UPtSn [P-62m], (10-10) surface, 6.3 Å film; BLYP+SOC (remark: doubtful: it includes the strain energy of another functional's geometry); γ_surf: 0.65 J m⁻²
cubic Bi2Pd(110) surface [#225], 14.3-Å-thick slab; PET-MAD-S 1.6 (machine-learned potential); γ_surf: 0.44 J m⁻²
tetragonal BaPt2As2(100) surface [#139], 8.9-Å-thick slab; HSEsol (remark: doubtful: it includes the strain energy of another functional's geometry); γ_surf: 0.94 J m⁻²
Pt3Ni [Pmmm], (110) surface, 4.4 Å film; PBEsol+SOC (remark: doubtful: it includes the strain energy of another functional's geometry); γ_surf: 1.92 J m⁻²
tetragonal VP (vanadium phosphide) [#109], (110) surface plane, 13.3-Å-thick slab; LDA (remark: doubtful: it includes the strain energy of another functional's geometry); γ_surf: 2.67 J m⁻²
Hf2ZrNbN4 [I-4m2], (100) surface, 6.7 Å film; HSE06 (remark: doubtful: it includes the strain energy of another functional's geometry); γ_surf: 1.53 J m⁻²
orthorhombic AgHS(110) surface [#40], 10.8-Å-thick slab; r2SCAN; γ_surf: 0.15 J m⁻²
trigonal BaInTeO6(11-20) surface [#149], 10.9-Å-thick slab; HSE06 (remark: doubtful: it includes the strain energy of another functional's geometry); γ_surf: 0.88 J m⁻²
orthorhombic V2FeGa(110) surface [#40], 3.7-Å-thick slab; PET-OMat-S (machine-learned potential); γ_surf: 1.98 J m⁻²
monoclinic Ca2Ni3O8(110) surface [#12], 5.0-Å-thick slab; HSE06; γ_surf: 1.12 J m⁻²
B8 magnesium telluride(11-20) surface, 12.5-Å-thick slab; PET-MAD-S 1.6 (machine-learned potential); γ_surf: 0.31 J m⁻²
orthorhombic Y6PdCu5(010) surface [#65], 21.8-Å-thick slab; HISS (remark: doubtful: it includes the strain energy of another functional's geometry); γ_surf: 1.16 J m⁻²
monoclinic BeTlBr3(001) surface [#12], 16.3-Å-thick slab; r2SCAN; γ_surf: 0.05 J m⁻²
tetragonal Ir5Pt(101) surface [#123], 10.6-Å-thick slab; PBEsol; γ_surf: 2.90 J m⁻²
tetragonal LaPdSb2(100) surface [#129], 9.0-Å-thick slab; HISS+SOC (remark: doubtful: it includes the strain energy of another functional's geometry); γ_surf: 0.87 J m⁻²
tetragonal MnSi2 (manganese disilicide) [#139], (001) surface plane, 14.6-Å-thick slab; SevenNet-0 (machine-learned potential); γ_surf: 1.34 J m⁻²
Cd2Zn3S4Se [Imm2], (100) surface, 5.9 Å film; PBEsol; γ_surf: 0.48 J m⁻²
HfRu2Si2 [I4/mmm], (100) surface, 8.1 Å film; PET-OMAD-S (machine-learned potential); γ_surf: 2.54 J m⁻²
orthorhombic Ag2In(100) surface [#62], 11.9-Å-thick slab; r2SCAN+D4; γ_surf: 1.02 J m⁻²
trigonal Nb2Ru(10-10) surface [#164], 3.9-Å-thick slab; HSE06 (remark: doubtful: it includes the strain energy of another functional's geometry); γ_surf: 2.75 J m⁻²
MgNb2Ir2 [P4/mbm], (100) surface, 3.8 Å film; PBEsol; γ_surf: 2.46 J m⁻²
CoCu5Al [R3m], (11-20) surface, 3.8 Å film; r2SCAN; γ_surf: 1.75 J m⁻²
tetragonal Pd8Ag(110) surface [#139], 11.7-Å-thick slab; OFR2 (remark: doubtful: it includes the strain energy of another functional's geometry); γ_surf: 1.84 J m⁻²
Ca4Mg [I4/m], (110) surface, 13.6 Å film; r2SCAN; γ_surf: 0.54 J m⁻²
zircon-type LuVO4 [I41/amd], (100) surface, 3.5 Å film; PBEsol; γ_surf: 0.70 J m⁻²
orthorhombic Y3Pt(001) surface [#62], 9.7-Å-thick slab; r2SCAN+rVV10; γ_surf: 1.38 J m⁻²
rhombohedral Co2Cu2Al(10-11) surface [#166], 8.8-Å-thick slab; MACE-MPA-0 (machine-learned potential); γ_surf: 1.45 J m⁻²
Ni3AgSn2Bi [Cm], (010) surface, 10.4 Å film; PBEsol; γ_surf: 1.05 J m⁻²
orthorhombic GaO (gallium monoxide) [#71], (010) surface plane, 6.0-Å-thick slab; SCAN+rVV10 (remark: doubtful: it includes the strain energy of another functional's geometry); γ_surf: 0.78 J m⁻²
monoclinic K2AgAuS2(010) surface [#12], 9.5-Å-thick slab; HISS (remark: doubtful: it includes the strain energy of another functional's geometry); γ_surf: 0.18 J m⁻²
tetragonal Ti3Cu(110) surface [#123], 8.1-Å-thick slab; PBEsol; γ_surf: 2.04 J m⁻²
rhombohedral Y2NO(11-20) surface [#166], 10.2-Å-thick slab; PBEsol; γ_surf: 2.09 J m⁻²